Simulation summary

Formula & Symmetry & Functional & V/N [Å^3/atom] \\
\hline
Pd2Ni & C2/m & PBEsol & 13 \\
Ni2GeSi & P21/m & PBEsol & 12 \\
Zr2TiV6Mn3 & Immm & MACE-MPA-0 (machine-learned potential) & 14 \\
Sr-Ir-Pt-Sn compound Sr2IrPtSn4 & Amm2 & HISS+SOC & 24 \\
CaV2O5 & Cmcm & Hartree-Fock & 15 \\
Ru-Rh-Al compound Ru4RhAl5 & P4/m & SevenNet-l3i5 (machine-learned potential) & 14 \\
hafnium zirconium selenide (Hf3ZrSe6) & R-3 & PET-MAD-S 1.6 (machine-learned potential) & 23 \\
Nb-W compound Nb5W4 & I4/mmm & PBEsol & 17 \\
barium strontium calcium selenide (Ba2SrCaSe4) & P2/m & HSE06 & 32 \\
Ga3AlIn2As4Sb2 & P1 & r2SCAN+rVV10 & 26 \\
silver gold oxide (AgAu3O6) & P1 & SevenNet-l3i5 (machine-learned potential) & 14 \\
IrPTe & Pmn2_1 & SevenNet-l3i5 (machine-learned potential) & 20 \\
Au-Cu compound Au3Cu4 & Fmmm & r2SCAN & 14 \\
calcium lanthanum aluminum silicide (CaLaAl2Si2) & C2/m & r2SCAN & 23 \\
Au-Cu-Ag compound Au9Cu2Ag & Cmmm & r2SCAN & 17 \\
Ba3La4O9 & R3 & MACE-MPA-0 (machine-learned potential) & 20 \\